Calculated properties

Q: What does DFT (PBEsol) give for Al?
A: The lattice parameter a is 4.014 Å, the density is 2.770 g/cm³ and the average distance from each atom to its closest neighbor is 2.839 Å.
Measurements on Al (Fm-3m) find a = 4.05 Å and a density of 2.7 g/cm³ (cubic, 293 K).